We ran PBEsol + Boltzmann transport with electron-phonon scattering on ScGe (space group Cmcm, #63) (lattice parameters ordered b > a > c) (remark: the same calculation in r2SCAN missed its lab check on Hall coefficients for a constant mean free path; so anisotropic that a polycrystal's value can lie far from the mean) and found that its ordinary RH (B ∥ a, B → 0, 295 K) is -0.466 ×10⁻¹⁰ m³/C, its ordinary RH at 295 K (H ∥ b, low-field limit, negative if electron-like) is 3.87 ×10⁻¹⁰ m³/C, its low-field ordinary Hall coefficient RH at 295 K for B ∥ c is 11.9 ×10⁻¹⁰ m³/C, its orientation-averaged normal Hall coefficient at 295 K (low field, negative for n-type conduction) is 5.08 ×10⁻¹⁰ m³/C and its phonon-limited μH at 295 K (from directional averages) is 26 cm²/(V s). We ran LAK + Boltzmann transport with a constant relaxation time on YRu2P2 (space group I4/mmm, #139) (at the r2SCAN equilibrium geometry) (remark: the same calculation in r2SCAN missed its lab check on Hall coefficients for a constant mean free path) and found that its ordinary RH (B ∥ a, B → 0, 295 K) is 5.39 ×10⁻¹⁰ m³/C, its low-field ordinary Hall coefficient RH at 295 K for B ∥ c is 2.54 ×10⁻¹⁰ m³/C and its orientation-averaged normal Hall coefficient at 295 K (low field, negative for n-type conduction) is 4.44 ×10⁻¹⁰ m³/C. We ran LAK + Boltzmann transport with a constant mean free path on BaAu2 (space group P6/mmm, #191) (at the r2SCAN equilibrium geometry) (remark: the same calculation in r2SCAN missed its lab check) and found that its ordinary RH (B ∥ a, B → 0, 295 K) is -9.47 ×10⁻¹⁰ m³/C, its low-field ordinary Hall coefficient RH at 295 K for B ∥ c is -4.55 ×10⁻¹⁰ m³/C and its orientation-averaged normal Hall coefficient at 295 K (low field, negative for n-type conduction) is -7.83 ×10⁻¹⁰ m³/C. We ran r2SCAN with spin–orbit coupling + Boltzmann transport with a constant mean free path on Ta5Ge3B (space group P63/mcm) (r2SCAN structure) (remark: the same calculation in r2SCAN missed its lab check; a component's sign depends on the scattering that is assumed) and found that its ordinary RH (B ∥ a, B → 0, 295 K) is -2.99 ×10⁻¹⁰ m³/C, its low-field ordinary Hall coefficient RH at 295 K for B ∥ c is 0.651 ×10⁻¹⁰ m³/C and its orientation-averaged normal Hall coefficient at 295 K (low field, negative for n-type conduction) is -1.78 ×10⁻¹⁰ m³/C. When C15 HfW2 (space group Fd-3m, #227) (at the r2SCAN equilibrium geometry) is calculated with PBEsol + Boltzmann transport with a constant mean free path (remark: the same calculation in r2SCAN missed its lab check; the mean Hall coefficient's sign depends on the scattering that is assumed), the weak-field ordinary Hall coefficient at 295 K is -1.12 ×10⁻¹⁰ m³/C. We ran LAK + Boltzmann transport with a constant relaxation time on CsCl-type ScAu (at the r2SCAN equilibrium geometry) (remark: the same calculation in r2SCAN missed its lab check on Hall coefficients for a constant mean free path; the lattice has imaginary phonons at 295 K in one or more functionals) and found that its weak-field ordinary Hall coefficient at 295 K is 0.366 ×10⁻¹⁰ m³/C. We ran HSE06 + Boltzmann transport with a constant relaxation time on TiAs2 (space group Pnnm, #58) (r2SCAN cell and atomic positions, with b > a > c) (remark: the same calculation in r2SCAN missed its lab check on Hall coefficients for a constant mean free path; so anisotropic that a polycrystal's value can lie far from the mean) and found that its ordinary RH (B ∥ a, B → 0, 295 K) is -18.4 ×10⁻¹⁰ m³/C, its ordinary RH at 295 K (H ∥ b, low-field limit, negative if electron-like) is -5.66 ×10⁻¹⁰ m³/C, its low-field ordinary Hall coefficient RH at 295 K for B ∥ c is -52.6 ×10⁻¹⁰ m³/C and its orientation-averaged normal Hall coefficient at 295 K (low field, negative for n-type conduction) is -25.6 ×10⁻¹⁰ m³/C. When C14 SrMg2 (at the r2SCAN equilibrium geometry) is calculated with r2SCAN with spin–orbit coupling + Boltzmann transport with a constant mean free path (remark: the same calculation in r2SCAN missed its lab check), the ordinary RH (B ∥ a, B → 0, 295 K) is 10.4 ×10⁻¹⁰ m³/C, the low-field ordinary Hall coefficient RH at 295 K for B ∥ c is 2.45 ×10⁻¹⁰ m³/C and the orientation-averaged normal Hall coefficient at 295 K (low field, negative for n-type conduction) is 7.74 ×10⁻¹⁰ m³/C. When β-RhBi2 (crystal structure from r²SCAN, cell edges a, b, c in order of increasing length) is calculated with HSE06 + Boltzmann transport with a constant mean free path (remark: the same calculation in r2SCAN missed its lab check; without dispersion, so weakly bound layers or chains may lie too far apart; a component's sign depends on the scattering that is assumed), the orientation-averaged normal Hall coefficient at 295 K (low field, negative for n-type conduction) is 22.0 ×10⁻¹⁰ m³/C. When SnNb3S6 (space group P6_3/mcm, #193) (at the r2SCAN equilibrium geometry) is calculated with LAK + Boltzmann transport with a constant mean free path (remark: the same calculation in r2SCAN missed its lab check; so anisotropic that a polycrystal's value can lie far from the mean; numerically unsure, as it hardly conducts in one direction), the ordinary RH (B ∥ a, B → 0, 295 K) is 14.6 ×10⁻¹⁰ m³/C, the low-field ordinary Hall coefficient RH at 295 K for B ∥ c is 16.0 ×10⁻¹⁰ m³/C and the orientation-averaged normal Hall coefficient at 295 K (low field, negative for n-type conduction) is 15.1 ×10⁻¹⁰ m³/C. When V2H (space group C2/m) (r2SCAN structure, axes b < a < c) is calculated with LAK + Boltzmann transport with a constant relaxation time (remark: the same calculation in r2SCAN missed its lab check on Hall coefficients for a constant mean free path; the lattice has imaginary phonons at 295 K in one or more functionals), the orientation-averaged normal Hall coefficient at 295 K (low field, negative for n-type conduction) is 1.48 ×10⁻¹⁰ m³/C. When Mg2Ir5GaB2 (space group P4/mbm, #127) (at the r2SCAN equilibrium geometry) is calculated with PBEsol + Boltzmann transport with a constant mean free path (remark: the same calculation in r2SCAN missed its lab check), the ordinary RH (B ∥ a, B → 0, 295 K) is 4.01 ×10⁻¹⁰ m³/C, the low-field ordinary Hall coefficient RH at 295 K for B ∥ c is 1.09 ×10⁻¹⁰ m³/C and the orientation-averaged normal Hall coefficient at 295 K (low field, negative for n-type conduction) is 3.04 ×10⁻¹⁰ m³/C. We ran r2SCAN + Boltzmann transport with a constant mean free path on Cs4Au7Sn2 (space group R-3m) (r2SCAN structure) (remark: this method missed its lab check; a component's sign depends on the scattering that is assumed) and found that its ordinary RH (B ∥ a, B → 0, 295 K) is 0.711 ×10⁻¹⁰ m³/C, its low-field ordinary Hall coefficient RH at 295 K for B ∥ c is -36.1 ×10⁻¹⁰ m³/C and its orientation-averaged normal Hall coefficient at 295 K (low field, negative for n-type conduction) is -11.6 ×10⁻¹⁰ m³/C. When K2Mg5Sn3 (space group I4/mmm, #139) (at the r2SCAN equilibrium geometry) is calculated with PBEsol + Boltzmann transport with a constant mean free path (remark: the same calculation in r2SCAN missed its lab check; a component's sign depends on the scattering that is assumed; so anisotropic that a polycrystal's value can lie far from the mean; numerically unsure, as it hardly conducts in one direction), the ordinary RH (B ∥ a, B → 0, 295 K) is -30.0 ×10⁻¹⁰ m³/C, the low-field ordinary Hall coefficient RH at 295 K for B ∥ c is 23.2 ×10⁻¹⁰ m³/C and the orientation-averaged normal Hall coefficient at 295 K (low field, negative for n-type conduction) is -12.3 ×10⁻¹⁰ m³/C. When Heusler Ni2NbSn (at the r2SCAN equilibrium geometry) is calculated with r2SCAN + Boltzmann transport with a constant mean free path (remark: this method missed its lab check; the lattice has imaginary phonons at 295 K in one or more functionals), the weak-field ordinary Hall coefficient at 295 K is -3.17 ×10⁻¹⁰ m³/C. When Au2Pb (space group Fd-3m, #227) (at the r2SCAN equilibrium geometry) is calculated with LAK + Boltzmann transport with a constant relaxation time (remark: the same calculation in r2SCAN missed its lab check on Hall coefficients for a constant mean free path), the weak-field ordinary Hall coefficient at 295 K is -3.44 ×10⁻¹⁰ m³/C. When AuCu3-type YSn3 (space group Pm-3m) (r2SCAN structure) is calculated with LAK + Boltzmann transport with a constant mean free path (remark: the same calculation in r2SCAN missed its lab check; the mean Hall coefficient's sign depends on the scattering that is assumed), the weak-field ordinary Hall coefficient at 295 K is -0.618 ×10⁻¹⁰ m³/C. We ran HSE06 + Boltzmann transport with a constant relaxation time on Lu5Ge3C (space group P6_3/mcm, #193) (at the r2SCAN equilibrium geometry) (remark: the same calculation in r2SCAN missed its lab check on Hall coefficients for a constant mean free path; so anisotropic that a polycrystal's value can lie far from the mean) and found that its ordinary RH (B ∥ a, B → 0, 295 K) is 10.9 ×10⁻¹⁰ m³/C, its low-field ordinary Hall coefficient RH at 295 K for B ∥ c is -24.5 ×10⁻¹⁰ m³/C and its orientation-averaged normal Hall coefficient at 295 K (low field, negative for n-type conduction) is -0.893 ×10⁻¹⁰ m³/C. We ran HSE06 + Boltzmann transport with a constant relaxation time on Pd5SnP (space group P4/mmm, #123) (at the r2SCAN equilibrium geometry) (remark: the same calculation in r2SCAN missed its lab check on Hall coefficients for a constant mean free path; the mean Hall coefficient's sign depends on the scattering that is assumed) and found that its ordinary RH (B ∥ a, B → 0, 295 K) is 1.81 ×10⁻¹⁰ m³/C, its low-field ordinary Hall coefficient RH at 295 K for B ∥ c is -1.06 ×10⁻¹⁰ m³/C and its orientation-averaged normal Hall coefficient at 295 K (low field, negative for n-type conduction) is 0.854 ×10⁻¹⁰ m³/C. When Zr2Ni3Si4 (space group Cmce, #64) (structure optimized with r2SCAN, axes chosen so that b > c > a) is calculated with PBEsol + Boltzmann transport with a constant mean free path (remark: the same calculation in r2SCAN missed its lab check; a component's sign depends on the scattering that is assumed; so anisotropic that a polycrystal's value can lie far from the mean), the ordinary RH (B ∥ a, B → 0, 295 K) is 6.60 ×10⁻¹⁰ m³/C, the ordinary RH at 295 K (H ∥ b, low-field limit, negative if electron-like) is 2.36 ×10⁻¹⁰ m³/C, the low-field ordinary Hall coefficient RH at 295 K for B ∥ c is -0.758 ×10⁻¹⁰ m³/C and the orientation-averaged normal Hall coefficient at 295 K (low field, negative for n-type conduction) is 2.73 ×10⁻¹⁰ m³/C. When AuTe2Cl (space group Cmcm, #63) (structure optimized with r2SCAN, axes chosen so that b > c > a) is calculated with PBEsol + Boltzmann transport with a constant mean free path (remark: the same calculation in r2SCAN missed its lab check; without dispersion, so weakly bound layers or chains may lie too far apart; its Fermi surface is small, so slight doping could change this greatly; a component's sign depends on the scattering that is assumed; so anisotropic that a polycrystal's value can lie far from the mean; numerically unsure, as it hardly conducts in one direction), the ordinary RH (B ∥ a, B → 0, 295 K) is -386 ×10⁻¹⁰ m³/C, the ordinary RH at 295 K (H ∥ b, low-field limit, negative if electron-like) is 7.76 ×10⁻¹⁰ m³/C, the low-field ordinary Hall coefficient RH at 295 K for B ∥ c is -67.6 ×10⁻¹⁰ m³/C and the orientation-averaged normal Hall coefficient at 295 K (low field, negative for n-type conduction) is -149 ×10⁻¹⁰ m³/C. We ran r2SCAN with spin–orbit coupling + Boltzmann transport with a constant mean free path on Pd5TlAs (space group P4/mmm, #123) (at the r2SCAN equilibrium geometry) (remark: the same calculation in r2SCAN missed its lab check; a component's sign depends on the scattering that is assumed) and found that its ordinary RH (B ∥ a, B → 0, 295 K) is -1.01 ×10⁻¹⁰ m³/C, its low-field ordinary Hall coefficient RH at 295 K for B ∥ c is 8.85 ×10⁻¹⁰ m³/C and its orientation-averaged normal Hall coefficient at 295 K (low field, negative for n-type conduction) is 2.27 ×10⁻¹⁰ m³/C. We ran HSE06 + Boltzmann transport with a constant mean free path on SrAu2Ge2 (space group I4/mmm) (r2SCAN structure) (remark: the same calculation in r2SCAN missed its lab check) and found that its ordinary RH (B ∥ a, B → 0, 295 K) is 1.41 ×10⁻¹⁰ m³/C, its low-field ordinary Hall coefficient RH at 295 K for B ∥ c is -1.13 ×10⁻¹⁰ m³/C and its orientation-averaged normal Hall coefficient at 295 K (low field, negative for n-type conduction) is 0.565 ×10⁻¹⁰ m³/C. We ran r2SCAN + Boltzmann transport with a constant mean free path on V2P (space group Pnma, #62) (geometry optimized at the r²SCAN level, axis convention b < a < c) (remark: this method missed its lab check; the bands' parts of the mean Hall coefficient nearly cancel, so unequal scattering could change even its sign) and found that its ordinary RH (B ∥ a, B → 0, 295 K) is -1.11 ×10⁻¹⁰ m³/C, its ordinary RH at 295 K (H ∥ b, low-field limit, negative if electron-like) is -1.19 ×10⁻¹⁰ m³/C, its low-field ordinary Hall coefficient RH at 295 K for B ∥ c is -1.21 ×10⁻¹⁰ m³/C and its orientation-averaged normal Hall coefficient at 295 K (low field, negative for n-type conduction) is -1.17 ×10⁻¹⁰ m³/C.